DFT results

Compound  Space group  Method  Remark  Result
BeCr₃SiB₄  Imm2  r2SCAN meta-GGA  -  maximum magnetic moment on an individual atom 1.62 μB; volume magnetization μ0M 0.00 T; magnitude of the spin polarisation P at the Fermi energy 0.00 %; energy of the lowest non-ferromagnetic order relative to the ferromagnetic state -52 meV per magnetic atom
CuCaSrSi  R3m  r2SCAN+rVV10  the magnetic order is undecided  maximum magnetic moment on an individual atom 0.04 μB; volume magnetization μ0M 0.05 T; magnitude of the spin polarisation P at the Fermi energy 19 %
nickel dichromate  P2₁/c  r2SCAN+U  the magnetic order is undecided  maximum magnetic moment on an individual atom 1.68 μB; volume magnetization μ0M 0.16 T; energy of the lowest non-ferromagnetic order relative to the ferromagnetic state 0.0 meV per magnetic atom
TiMgO₂  C2/m  r2SCAN+U  -  maximum magnetic moment on an individual atom 1.16 μB; volume magnetization μ0M 0.00 T; energy of the lowest non-ferromagnetic order relative to the ferromagnetic state -191 meV per magnetic atom